DFT results

PET-OMat-S (machine-learned potential) predicts that rhombohedral HgCuSTe (space group R3m, rhombohedral) has a lowest optical phonon at the zone centre (negative if imaginary) of 24.29 cm⁻¹.
rev-vdW-DF2 gives 1T-PtTe2 a lowest optical phonon at the zone centre (negative if imaginary) of 107.3 cm⁻¹.
PW91 gives CuAu-ordered InGaP2 (space group P-4m2) a lowest optical phonon at the zone centre (negative if imaginary) of 81.01 cm⁻¹.
SevenNet-0 (machine-learned potential) gives rhombohedral CdGa5P4 (space group R3m, rhombohedral) a lowest optical phonon at the zone centre (negative if imaginary) of 33.01 cm⁻¹.